Calculated properties

beta-silicon nitride in P63/m, Ta interstitial (Ta_i), net spin 2 μB at charge +1 and 1 μB at charge 0 / r²SCAN (remark: such energies were too low in their lab check) / Eem^vert (e⁻ capture, initial q = +1): 1.36 eV / vertical photoionisation energy for electron release from charge state 0: 2.62 eV / vertical emission energy for radiative capture of a hole by the defect in charge state 0: 2.37 eV / vertical hole photoionization energy of the defect in charge state +1: 3.62 eV
monoclinic HfO2 in P21/c, vacancy of O next to a vacancy of O, on the O site with 4 Hf neighbours at a mean 2.20 Å and the O site with 4 Hf neighbours at a mean 2.20 Å, net spin 0 μB at charge -2 and 1 μB at charge -3 / HSE (remark: the spin is unsure; the host also self-traps holes; such energies were too low in their lab check) / vertical emission energy for radiative capture of a hole by the defect in charge state -3: 5.08 eV
cubic Y2O3 in Ia-3, Cu on Y's site, on the Y site with 6 O neighbours at a mean 2.28 Å, net spin 1 μB at charge -1 and 0 μB at charge -2 / HSE (remark: it has rearranged away from the named sites; such energies were too low in their lab check) / Eem^vert (e⁻ capture, initial q = -1): 0.59 eV / vertical photoionisation energy for electron release from charge state -2: 3.77 eV
aluminum nitride, Ti-H pair (Ti_Al–H_i), net spin 1 μB at charge +1 and 0 μB at charge 0, in a metastable form at charge 0 / DD-r²SCAN (remark: one charge is never the lowest (negative U); a lower electronic state was found; such values missed their lab check) / Eem^vert (e⁻ capture, initial q = +1): 0.31 eV / vertical photoionisation energy for electron release from charge state 0: 2.08 eV / vertical emission energy for radiative capture of a hole by the defect in charge state 0: 4.57 eV / vertical hole photoionization energy of the defect in charge state +1: 6.34 eV
rutile germania in P42/mnm, vacant O site (VO), net spin 1 μB at charge +1 and 0 μB at charge 0 / DD-r²SCAN (remark: one charge is never the lowest (negative U); such values missed their lab check) / Eem^vert (e⁻ capture, initial q = +1): 0.48 eV / vertical photoionisation energy for electron release from charge state 0: 3.25 eV / vertical emission energy for radiative capture of a hole by the defect in charge state 0: 1.75 eV / vertical hole photoionization energy of the defect in charge state +1: 4.52 eV
wurtzite GaN in P63mc, Al on Ga's site next to Li on Ga's site, net spin 2 μB at charge 0 and 1 μB at charge -1 / r²SCAN (remark: such energies were too low in their lab check) / Eem^vert (e⁻ capture, initial q = 0): 1.84 eV / vertical hole photoionization energy of the defect in charge state 0: 0.53 eV
alpha-aluminum oxide in R-3c, C-H pair (C_O–H_i), net spin 1 μB at charge -2 and 0 μB at charge -3 / HSE (remark: one charge is never the lowest (negative U); the pair isn't bound at some charges; such energies were too low in their lab check) / Eem^vert (e⁻ capture, initial q = -2): 0.32 eV / vertical photoionisation energy for electron release from charge state -3: 4.99 eV / vertical emission energy for radiative capture of a hole by the defect in charge state -3: 3.12 eV / vertical hole photoionization energy of the defect in charge state -2: 7.80 eV
ZnTe in F-43m, Co on Zn's site, net spin 3 μB at charge 0 and 2 μB at charge -1 / HISS (remark: such values missed their lab check) / Eem^vert (e⁻ capture, initial q = 0): 0.74 eV / vertical photoionisation energy for electron release from charge state -1: 1.06 eV / vertical emission energy for radiative capture of a hole by the defect in charge state -1: 1.56 eV / vertical hole photoionization energy of the defect in charge state 0: 1.88 eV
zinc-blende Si0.5Ge0.5, vacancy-H pair (Va_Si–H_i), an ordered alloy, net spin 1 μB at charge 0 and 2 μB at charge -1 / HISS (remark: the spin is unsure; such values missed their lab check) / Eem^vert (e⁻ capture, initial q = 0): 0.58 eV / vertical photoionisation energy for electron release from charge state -1: 0.86 eV / vertical emission energy for radiative capture of a hole by the defect in charge state -1: 0.49 eV / vertical hole photoionization energy of the defect in charge state 0: 0.77 eV
beta-gallium(III) oxide in C2/m, vacancy-H pair (Va_Ga–H_i), on the Ga site with 4 O neighbours at a mean 1.84 Å, net spin 1 μB at charge +1 and 2 μB at charge 0, in a metastable form at charge +1 / HISS (remark: may be a broken-symmetry spin state; one charge is never the lowest (negative U); the spin is unsure; such values missed their lab check) / Eem^vert (e⁻ capture, initial q = +1): 2.31 eV / vertical photoionisation energy for electron release from charge state 0: 5.23 eV
diamond cubic Si in Fd-3m, Cd on Si's site, net spin 3 μB at charge +1 and 2 μB at charge 0 / r²SCAN (remark: the spin is unsure; one charge would lose its carrier to a band; such energies were too low in their lab check) / Eem^vert (e⁻ capture, initial q = +1): 0.74 eV
gallium arsenide, S-vacancy pair (SAs–VGa), net spin 2 μB at charge 0 and 1 μB at charge -1 / r²SCAN (remark: the spin is unsure; depends on the cell's size; such energies were too low in their lab check) / Eem^vert (e⁻ capture, initial q = 0): 0.84 eV / vertical hole photoionization energy of the defect in charge state 0: 0.11 eV
4H-SiC in P63mc, Mg on Si's site next to interstitial C, on the quasi-cubic site of Si, net spin 1 μB at charge +1 and 0 μB at charge 0, in a metastable form at charge 0 / HISS (remark: it has rearranged away from the named sites; such values missed their lab check) / Eem^vert (e⁻ capture, initial q = +1): 1.47 eV / vertical photoionisation energy for electron release from charge state 0: 3.02 eV / vertical emission energy for radiative capture of a hole by the defect in charge state 0: 0.66 eV / vertical hole photoionization energy of the defect in charge state +1: 2.21 eV
2H-tungsten disulfide in P63/mmc, vacant S site (VS), net spin 0 μB at charge 0 and 1 μB at charge -1 / r²SCAN (remark: such energies were too low in their lab check) / Eem^vert (e⁻ capture, initial q = 0): 0.11 eV / vertical photoionisation energy for electron release from charge state -1: 0.29 eV / vertical emission energy for radiative capture of a hole by the defect in charge state -1: 0.79 eV / vertical hole photoionization energy of the defect in charge state 0: 0.98 eV
tetragonal rutile tin dioxide, vanadium at the Sn position, net spin 1 μB at charge 0 and 2 μB at charge -1 / HISS (remark: such values missed their lab check) / Eem^vert (e⁻ capture, initial q = 0): 0.16 eV / vertical photoionisation energy for electron release from charge state -1: 2.15 eV / vertical emission energy for radiative capture of a hole by the defect in charge state -1: 1.90 eV / vertical hole photoionization energy of the defect in charge state 0: 3.89 eV
A-type lanthana, Cu at the La position (CuLa), net spin 2 μB at charge +2 and 1 μB at charge +1 / HSE (remark: it has rearranged away from the named sites; the same atoms are lower as another defect; such energies were too low in their lab check) / Eem^vert (e⁻ capture, initial q = +2): 3.59 eV